Calculated properties

At the DFT-HSE06 level, GePdSb (P2_1/c, monoclinic) shows a calculated E_g^SOC of 0.00 eV.
According to DFT-r2SCAN, HfTiAl (P63/mmc) has a calculated E_g^SOC of 0.00 eV.